Simulation summary

Crystal  Space group  Functional  Density of electronic states g(E) within roughly 0.2 eV on either side of the Fermi level [states/eV per atom]
BaLaNi2P2  P-3m1, #164  TPSS  0.400